First-principles data

rev-vdW-DF2 predicts that the (11-20) surface of HfZrSbAs in P-3m1 (9.7 Å film) (remark: doubtful: it includes the strain energy of another functional's geometry) has a surface energy of 1.63 J/m2.

PBEsol predicts that the (110) surface of TaRhAl2 in P4/mmm (12.4 Å film) has a surface energy of 2.22 J/m2.

HSE06 predicts that CaMgTaN<sub>3</sub> in P2<sub>1</sub>/m has a volume of 11.9 Å³/atom.

PBEsol predicts that a hafnium-on-zirconium substitution (site 1 of 2) in Zr<sub>3</sub>Ta<sub>4</sub>C<sub>7</sub> in C2/m (1-in-9 replacement) has a substitution energy of -0.10 eV.

HSE06 gives Ta<sub>4</sub>B<sub>7</sub>P in Cmmm (two solute atoms near each other) a density of states within about 0.4 eV of the Fermi level of 0.308 states/eV per atom.

HSEsol predicts that Cs<sub>2</sub>PdSb<sub>2</sub> in C2/c has a calculated widest gap near the Fermi level of 1.288 eV and a calculated gap between filled and empty levels of 1.288 eV.

PBEsol gives HfVGe in Fmmm (remark: doubtful: it relaxed to a cell whose proportions differ from the given one's by over 8%) a density of states within about 0.4 eV of the Fermi level of 0.576 states/eV per atom.

mBEEF predicts that a neutral W vacancy (site 1 of 2) in TaW2CrN4 in P1 (32-atom cell, from the pure elements) (remark: doubtful: it includes the strain energy of another functional's geometry) has a defect formation energy of 0.29 eV.

HSE06 gives Ni<sub>2</sub>H in P-3m1 (remark: doubtful: the cells may be in different spin or electronic states, so their differences needn't come from the stated change) a density of states within about 0.4 eV of the Fermi level of 0.365 states/eV per atom, a spin polarisation near the Fermi level of -57.43 % and a largest spin moment on one atom of 0.809 μB.

PBEsol predicts that an indium-on-magnesium substitution in MgScZr<sub>2</sub>C in P4/mmm (1-in-8 replacement) has a substitution energy of -1.63 eV.

HSE06 gives a barium-on-calcium substitution in CaNiAsN in P4/nmm (1-in-8 replacement) a substitution energy of 0.88 eV.

PET-OMat-S+D3(BJ) (machine-learned potential) predicts that a neutral Si vacancy in ZrPdSi in Pnma (24-atom cell, from the pure elements) has a defect formation energy of 3.44 eV.